Computed values

When Cl$_{3}$CuKTl (Cmcm, #63) is calculated with rev-vdW-DF2, the net moment is 0.00 μB/atom.
We ran DFT-r2SCAN on Ru$_{2}$Si$_{2}$Zn (I4/mmm, #139) and found that its net moment is 0.00 μB/atom.
When F$_{5}$ScSr (C2/c, #15) is calculated with DFT-r2SCAN, the net moment is 0.00 μB/atom.
We ran DFT-r2SCAN on B$_{3}$Ba$_{5}$CN$_{5}$ (I4mm, #107) and found that its net moment is 0.00 μB/atom.
We ran DFT-r2SCAN on C$_{2}$Hf$_{3}$N$_{2}$Nb (R$\bar{3}$m, #166) and found that its net moment is 0.00 μB/atom.
We ran r²SCAN+rVV10 on NbRhTh (P4/nmm, #129) and found that its net moment is 0.00 μB/atom.
When BCuS$_{4}$Si (I$\bar{4}$, #82) is calculated with r²SCAN+rVV10, the net moment is 0.00 μB/atom.
When CaO$_{6}$Pb$_{2}$Te (P2$_{1}$/c, #14) is calculated with DFT-r2SCAN, the net moment is 0.00 μB/atom.
We ran r²SCAN+rVV10 on HfSnO4 (Cmmm) and found that its net moment is 0.00 μB/atom.
When Y2WO6 (Ccce) is calculated with DFT-r2SCAN, the net moment is 0.00 μB/atom.
When CoCuGa$_{3}$ (P$\bar{3}$m1, #164) is calculated with DFT-r2SCAN, the net moment is 0.00 μB/atom.
We ran DFT-r2SCAN on calcium magnesium silicide (CaMgSi) (P$\bar{6}$2m, #189) and found that its net moment is 0.00 μB/atom.
We ran r²SCAN+rVV10 on AsHgS$_{3}$Tl (Cmce, #64) and found that its net moment is 0.00 μB/atom.
When BaAl3 (Cmcm) is calculated with DFT-r2SCAN, the net moment is 0.00 μB/atom.
We ran DFT-PBE on MgNiY (Cmcm, #63) and found that its net moment is 0.00 μB/atom.
We ran DFT-r2SCAN on Ge$_{2}$HfZr (Pmn2$_{1}$, #31) and found that its net moment is 0.00 μB/atom.